| Crystal | Symmetry | Case | Theory | Remark | Result |
|---|---|---|---|---|---|
| cobalt metal | P6_3/mmc, No. 194 | substrate-free layer, 1.19 nm thick, parallel to the (0001) plane, slab of 6 atomic layers, ordered F adlayer (9.6 atoms/nm²) on the top surface, 300 K, transport along [1-100] | RPBE on rescaled PBEsol geometries | not checked against measurements | conductance per unit width in the ballistic limit (Fermi energy shifted by -0.2 eV) 14.2 G₀/nm; conductance per unit width in the ballistic limit (Fermi energy shifted by -0.1 eV) 13.8 G₀/nm; conductance per unit width in the ballistic limit (Fermi energy shifted by +0.1 eV) 15.5 G₀/nm; conductance per unit width in the ballistic limit (Fermi energy shifted by +0.2 eV) 16.7 G₀/nm |
| pristine Ru(0001) | - | gain peak (mostly the C-H stretch of CH2 bonded to C and three Ru) in the infrared difference spectrum (after less before, reacting groups only, field normal to the surface, 20 cm-1 line width) of the step ZnEt* → Zn* + Et* (earlier: ZnEt2 dissociates at its bond to Et), cell area 1.0 nm² | r2SCAN+rVV10 | not checked against measurements; the product may have lower forms | IR intensity gained per cell (single-line equivalent at equal height) 1.8 km/mol |
| amorphous ternary oxide containing indium and gallium in a mole ratio of 1 to 2 | - | O atom (bonded to 1 In and 2 Ga at 1.80 to 2.08 Å), sample 7, generated by quenching, no defect introduced | r2SCAN with semicore states | such values missed their lab check; a learned potential made the glass | nuclear quadrupole coupling constant C_Q of ¹⁷O 4.94 MHz |
| interstitial O near the Si(001)/HfO2 interface | - | 0.5 Å into the amorphous HfO2 from interface 1, the upper (001) face of Si against HfO2, bonded to 1 Hf + 2 Si at charge 0, bonded to 1 Hf + 1 Si at charge -2 | TASK | one site in one model; one charge is only metastable; includes a wider rearrangement of the stack; its rebonding leaves an atom further out short of a bond; not converged with the cell's size; the same calculation in HSE06 missed its lab check | thermodynamic transition level ε(-1/-2) relative to the Si valence band maximum -1.06 eV |
| α-cristobalite SiO2(101) slab with 4.9 single Si–OH groups per square nanometer of surface | - | reaction O-GaMe2* + MeNH2 → O-GaMe(NHMe)* + CH4 (co-reactant's ligand exchange; following O-H* + GaMe3 → O-GaMe2* + CH4; the grafted Ga is bonded to one O and one OH of the surface), 1.63 nm² supercell | HSE06-D3(BJ)//r2SCAN+rVV10 with a ωB97M-V cluster correction | r2SCAN+rVV10 missed its lab check on barriers | forward barrier from the adsorbed state 1.49 eV; energy of the activated complex with the isolated reactants taken as zero 0.30 eV; reverse energy barrier from the product state before desorption 0.71 eV |
| a 4-atom Zn cluster on monolayer h-BN | - | lowest flat-lying form | r2SCAN+rVV10 | - | shortest Zn-Zn internuclear distance in the cluster 2.65 angstrom; nearest-neighbour distance to surface B 3.33 angstrom; Q_Bader of the cluster 0.06 e; net Hirshfeld spin moment of the cluster 0.0 Bohr magnetons; cluster–substrate binding energy excluding the relaxation of the detached cluster (positive = bound) 0.63 eV |
| gaseous TaCl4(NiPr2) | - | name: tetrachloro(diisopropylamido)tantalum | B2GP-PLYP-D3(BJ)//ωB97X-D3(BJ) | not checked against measurements | vertical ionization energy 9.20 eV; vertical electron affinity (VEA) 1.49 eV; adiabatic electron affinity (EA_a) 1.76 eV; vertical detachment energy (VDE) of the anion 1.96 eV |
| rutile germanium oxide | P4_2/mnm, No. 136 | Ru on the Ge site, charge +1, spin 3/2, about D2h symmetry, nucleus: O with 2 Ge at 1.89 Å and 1 Ru at 1.94 Å, 1.94 Å from the atom with the most spin, mean of 2 alike | DFT-HSE06 | - | ¹⁷O A-tensor eigenvalue of smallest magnitude 1.36 MHz; ¹⁷O A-tensor eigenvalue of intermediate magnitude 4.49 MHz; principal component of A(¹⁷O) with the largest absolute value -9.04 MHz; core-polarization contribution to the ¹⁷O isotropic hyperfine coupling constant 3.49 MHz |
| amorphous Ta2O5 with 4.7 OH groups/nm² | - | C atom (in C12H29N3Ta; bonded to 2 H, N and C; one of 4 alike) of the adsorbed product of the step O-H* + Ta(NtBu)(NEt2)3 → O-Ta(NtBu)(NEt2)2* + HNEt2, coverage 0.79 × 10¹⁴ cm⁻² | HSE06 ΔSCF on r2SCAN+rVV10 geometries | not checked against measurements; one small patch, and a learned potential made the glass; the surface is metastable, as it has a lower form; the product may have lower forms | core-level C 1s binding-energy shift (relative to C bonded to 2 H, N and C in gaseous Ta(NtBu)(NEt2)3, a mean over 6 such atoms) -1.34 eV |
| Mo((CH3)3CN)2(N(CH3)2)2 adsorbed on Mo(321) precovered with 16.2 B per nm² | - | surface cell area 1.67 nm² | rev-vdW-DF2 | an adsorbed state may be short-lived | sum of net atomic Bader charges over the adsorbate -1.21 e; adsorbate-induced work function change -1.47 eV; ω_max of the adsorbate (harmonic) 3078 cm-1 |
| Cu at the Σ5 (001) twist grain boundary in fcc Al | - | substituting for Al, 1.25 solute atoms per nm² | DFT-r2SCAN | the solute changed the boundary's structure | shortest Cu–Al interatomic distance 2.52 angstrom; expansion normal to the boundary relative to the clean boundary 0.00 angstrom |
| pristine W(110) | - | band of the umbrella of CH3 bonded to N (mixed with the antisymmetric deformation of CH3 bonded to Si and W; 2 modes per cell) at the reacting site after the step SiMe3(NMe2) → SiMe3* + NMe2*, cell area 1.1 nm² | r2SCAN+rVV10 | not checked against measurements; the product may have lower forms | IR intensity per cell from the dynamic dipole normal to the surface 0.8 km/mol |
| reaction Al(EtCp)I2* → AlI2* + (EtCp)* on Al/Co-terminated CoAl(110) | - | - | harmonic transition-state theory on r2SCAN+rVV10//rev-vdW-DF2 | the same calculation in rev-vdW-DF2 missed its lab check on barriers; a bond is so stretched that an adsorbate may be little more than its pieces; an adsorbate's ring lies on the surface, and has nearly left its metal; the energy of spin polarization is rev-vdW-DF2's; the program warned about an electronic state; the barrier may be far too high, as the path may not begin at the reactant's lowest pose; the slab's lower magnetic state isn't used | log10 of the rate constant of the forward reaction in s⁻¹ at 200 °C -4.0; log10 of the rate constant of the forward reaction in s⁻¹ at 300 °C -0.9; log10 of the rate constant of the forward reaction in s⁻¹ at 400 °C 1.4 |
| gaseous (tert-butyl)phosphine (PH2(tBu)) | - | P atom (bonded to 2 H and C), isolated-molecule calculation | CCSD(T) with a fixed core hole on r2SCAN+rVV10 geometries | - | P 2p3/2 binding energy shift relative to P bonded to 3 H in gas-phase PH3 -0.94 eV |
| amorphous InGaZnO4 with 6.9 OH/nm² | - | band of the Ga-O stretch of OH bonded to Ga (mixed with the bend of OH bonded to two Zn; the lower in wavenumber of 2 such; 2 modes per cell) at the reacting site before the step O-H* + MoO2Cl2 → O-MoO2Cl* + HCl, cell area 1.2 nm² | r2SCAN+rVV10 | one small patch, and a learned potential made the glass | average bond length for the stretching mode 1.824 angstrom; Cartesian harmonic force constant k coupling the two atoms along their bond 16.5 eV/Å²; contribution of the assigned motion to the band 49 % |
| Ga2O3 with an amorphous structure | - | O atom (neighbours Ga at 1.81 Å (which has 4 O), Ga at 1.89 Å (5 O), Ga at 2.19 Å (5 O)), undefected host, quenched structure no. 6, broadening width 1 eV, energies corrected to reproduce the experimental peak in ZnO | r2SCAN with a full core hole | not checked against measurements; a learned potential made the glass | O K-edge absorption intensity at the top of peak 1 of 3 (as a cross section) 0.96 Mb; σ_peak (O K-edge, 2nd of 3 peaks) 0.71 Mb; O K-edge XAS peak height (absolute cross section, 3rd of 3 peaks) 0.80 Mb |
| chlorinated rutile TiO2(110) surface with 2.6 terminal and 2.6 bridging Cl atoms per nm² | - | etch step *TiCl2 + *O + HF(g) + H2O(g) → *TiCl2-F + *O-H + H2O(g), where F is shared with Ti (HF splitting its H-F bond over TiCl2 and O, with H2O as the proton's relay), Ti–O = 1.83/1.84/1.96/2.01 Å and Ti–Cl = 2.47/2.50 Å for one Ti of the site before the step, 1.15 nm² supercell | r2SCAN+rVV10 | not checked against measurements; a barrierless path may exist; a higher saddle may lie on the way; includes the strain of a crowded layer; sensitive to the slab's thickness; the barrier may be largely the molecule's release from another site; the saddle covers only a later part of the step | activation energy Ea, referenced to the adsorbed state 1.05 eV; relative energy of the transition state, with the separated reactants as zero -1.28 eV |
| diffusion of the pair of substitutional Si and a vacancy on Al sites along the coincidence interface of Al-terminated θ-CuAl2(001) with O-terminated α-quartz SiO2(0001) | - | matched at 3:5 surface cells, rotated by 15°, SiO2 strained by 3.5% and -0.4% | DFT-r2SCAN | this method missed its lab check; an idealized interface | segregation energy relative to the same defect in bulk CuAl2 (negative = favourable) -1.82 eV |
| amorphous In-Ga-Zn-O (In:Ga:Zn = 5:1:3) | - | In atom (bonded to 5 O; 3.66 Å from the defect) at interstitial H (charge -1; as H on metal; nearest metals In at 1.8 Å, In at 1.9 Å, Zn at 2.7 Å, Zn at 3.4 Å and In at 3.4 Å) | DFT-r2SCAN | not checked against measurements; a learned potential made the glass; usually not the lowest form at this charge; includes a lasting rearrangement of the glass; without the cell's charged background, about 0.2 eV higher per unit of positive charge; with the core hole its sign may differ | In 1s binding energy shift without final-state effects, relative to the In average in the defect-free film 0.17 eV; defect-induced initial-state shift in the In 1s binding energy of the same atom 0.00 eV |
| fluorite calcium difluoride | - | Y on the Ca site adjacent to the F self-interstitial, charge-state-specific ground-state geometry | DFT-r2SCAN | the supercell may bias an open shell's anisotropy; not checked against measurements | lowest principal value of the defect elastic dipole, q = +1, Fermi energy at the valence-band maximum (expansion positive) 1.5 eV; middle of the three eigenvalues of the elastic dipole P, charge state q = +1, Fermi level pinned at the VBM, P > 0 for expansion 4.4 eV; highest elastic dipole principal value for the defect with charge +1, Fermi level at the top of the valence band (expansion positive) 4.6 eV |
| solid Dy(hfac)3(C4H6N2)2 (C4H6N2 has SMILES Cn1ccnc1) | - | molecular crystal, space group C2/c, 2 formula units per primitive cell, an ordered model of a disordered crystal | r2SCAN+rVV10//rev-vdW-DF2 | the same calculation in rev-vdW-DF2 missed its lab check on differences between like compounds; melting and decomposition are ignored; the volume may be wrong, to judge by measurements; a very soft mode may overstate the entropy and pressure | log₁₀(P_sat/Pa) at 25 °C -9.9; log₁₀(P_sat/Pa) at 75 °C -5.2; log₁₀(P_sat/Pa) at 125 °C -1.7; log₁₀(P_sat/Pa) at 175 °C 1.0; sublimation temperature at 1 Torr vapor pressure 474 K |
| amorphous In-Ga-Zn-O (In:Ga:Zn = 2:3:1) | - | In atom (bonded to 6 O at 2.08 to 2.30 Å), sample 3, generated by quenching, no defect introduced | r2SCAN with semicore states | such values missed their lab check, which had only other elements; a learned potential made the glass | C_Q(¹¹⁵In) -175 MHz |
| cubic yttrium(III) oxide | Ia-3, No. 206 | Y-site vacancy adjacent to an interstitial H atom, charge -1, spin 1/2, on the Y site with 6 O at a mean 2.28 Å, about C1 symmetry, nucleus: O with 4 Y at 2.28 to 2.35 Å, 2.81 Å from the atom with the most spin | DD-PBE0 on HSE06 geometries | this charge is never the stable one | isotropic ¹⁷O HFCC -13.5 MHz; A_dip(¹⁷O) (A∥ = A_iso + 2A_dip) -10.5 MHz; spin-up minus spin-down electron count in the atom's Voronoi cell 0.059 electrons |
| amorphous In-Ga-Zn-O (In:Ga:Zn = 3:1:1) | - | O atom (of those within 4 Å) whose 1s level changes most at an O vacancy (charge +2) | LAK on r2SCAN geometries | such values missed their lab check; a learned potential made the glass; some sites aren't minima in HSE06; some sites include a lasting rearrangement of the glass | mean absolute nuclear quadrupole coupling constant C_Q of oxygen-17 across 34 sites 3.34 MHz; smallest absolute ¹⁷O quadrupole coupling constant C_Q among 34 sites 1.12 MHz; ¹⁷O C_Q magnitude (max of 34 sites) 6.33 MHz; 1σ dispersion in the magnitude of C_Q (e²qQ/h) for ¹⁷O over 34 sites 1.32 MHz; size of the quadrupole coupling C_Q of ¹⁷O, mean over the 5 sites where it's bonded to 2 In, 1 Ga and 1 Zn 2.82 MHz |
| amorphous In-Ga-Zn-O (In:Ga:Zn = 1:3:6) | - | Zn atom (bonded to 4 O; 3.77 Å from the defect) at an O vacancy (charge 0; the missing O was bonded to 1 Ga and 3 Zn; nearest metals Zn at 1.5 Å, Ga at 1.6 Å, Zn at 2.0 Å, Zn at 2.7 Å and Zn at 3.5 Å) | LAK on r2SCAN geometries | such values missed their lab check; a learned potential made the glass | ⁶⁷Zn C_Q 25.3 MHz |
| amorphous ternary oxide containing indium and gallium in a mole ratio of 1 to 5 | - | Ga atom (bonded to 5 O; 3.63 Å from the defect) at an O vacancy holding two H (charge 0; as two H on metals; the missing O was bonded to 3 Ga; nearest metals Ga at 1.9 Å, Ga at 2.0 Å, Ga at 2.1 Å, Ga at 3.7 Å and Ga at 3.9 Å) | HSE06 on r2SCAN geometries | such values missed their lab check; a learned potential made the glass | C_Q(⁷¹Ga) 12.8 MHz |
| α-aluminium oxide | R-3c, No. 167 | Si on the Al site adjacent to Zr on the Al site, charge -1, spin 1/2, about C1 symmetry, nucleus: Si with 3 O at 1.74 to 1.76 Å, part of the defect, 2.5 Å from the atom with the most spin | r2SCAN on HSE06 geometries | this charge is never the stable one | spin-up minus spin-down electron count in the atom's Voronoi cell 0.017 electrons |
| Si0.5Ge0.5(100)-(2×1):H surface with one H bonded to each dimer atom | - | recoil ejection of Ge from the surface, one trajectory following a 11.21 eV push of Ge directly away from the surface along its normal, 3 Ge-Ge and 1 Ge-Si bonds holding it, 2.66 Å beneath the uppermost atom, 1.22 nm² cell at 0 K | r2SCAN molecular dynamics | - | kinetic energy of the germanium atom's motion normal to the surface at 9.7 fs into the trajectory 9.95 eV; kinetic energy of the germanium atom's motion normal to the surface at 20.75 fs into the trajectory 7.75 eV; kinetic energy of the germanium atom's motion normal to the surface at 32.67 fs into the trajectory 6.48 eV; kinetic energy of the germanium atom's motion normal to the surface at 43.49 fs into the trajectory 5.85 eV; kinetic energy of the germanium atom's motion normal to the surface at 56.69 fs into the trajectory 5.22 eV; kinetic energy of the germanium atom's motion normal to the surface at 72.09 fs into the trajectory 4.37 eV |
| clean NiSi(010) surface (indexed in Pnma with b as the shortest axis) | - | N atom (bonded to 2 C and Zr, and to Si of the surface; one of 2 alike) of intact adsorbed ZrCp(NMe2)3, coverage 0.44 × 10¹⁴ cm⁻² | PBEsol ΔSCF on r2SCAN+rVV10 geometries | its lab check passed, but had no case like this; the thin slab distorts; the surface is metastable, as it has a lower form; partly dissociated, with a bond stretched by over 18% | binding energy of the N 1s photoemission line (zero at the Fermi level, calibrated using one measured line) 399.08 eV |
| m-zirconium oxide | - | Fe on the Zr site, N↑ − N↓ equivalent to 4 μB at q = 0 and 5 μB at q = -1 | DFT-r2SCAN | the spin is unsure; the host also self-traps holes; from an extrapolated curve; such barriers missed their lab check, and real ones can be far lower | classical barrier for hole capture at charge state -1 (configuration-coordinate diagram) 0.01 eV; Marcus activation energy for hole capture by the defect in charge state -1 0.03 eV |
| substitutional Si at the Ga dangling-bond site (three N neighbours) near the interface between SiO2 and the polar faces of Al0.25Ga0.75N | - | within Al0.25Ga0.75N at 0.5 Å from interface 1, formed by SiO2 and the metal-polar (0001) surface of Al0.25Ga0.75N | DFT-HSE06 | one site in one model | net magnetic moment (spin only) in charge state 0 0.00 Bohr magnetons; shortest bond length of the Si atom, to N, charge state 0 1.934 angstrom; IAO charge on the silicon atom (q = 0) 0.72 e |
| amorphous In-Ga-Zn-O (In:Ga:Zn = 1:1:2) | - | O atom (bonded to 1 In, 1 Ga and 2 Zn; 3.87 Å from the defect) at an O vacancy (charge +2; the missing O was bonded to 4 In; nearest metals In at 2.3 Å, In at 2.4 Å, In at 2.4 Å, Zn at 2.8 Å and In at 3.3 Å) | HSE06 on r2SCAN geometries | such values missed their lab check; a learned potential made the glass; includes a lasting rearrangement of the glass | nuclear quadrupole coupling constant C_Q of ¹⁷O 3.14 MHz |